Computed values

| Formula | System | Theory | Remark | ¹⁷O NMR quadrupolar coupling parameter C_Q [MHz] |
|---|---|---|---|---|
| a-InGaZnO4 (cooling rate 270 K/ps) | O atom (bonded to 3 In and 1 Zn at 2.07 to 2.24 Å), defect-free, quenched sample 1 | r2SCAN with semicore states | such values missed their lab check; a learned potential made the glass | 3.64 |
| amorphous In-Ga-Zn oxide (In:Ga:Zn = 2:1:1) | O atom (bonded to 4 In; 3.29 Å from the defect) at an O vacancy holding one H (charge -1; as H on metal; the missing O was bonded to 3 In and 1 Ga; nearest metals In at 1.8 Å, In at 2.4 Å, Ga at 2.6 Å, In at 3.5 Å and In at 3.6 Å) | LAK on r2SCAN geometries | such values missed their lab check; a learned potential made the glass; it may ionize in a larger cell; metals trap two of the electrons, and in HSE06 such forms are almost never as stable as charge +1; includes a lasting rearrangement of the glass | 1.47 |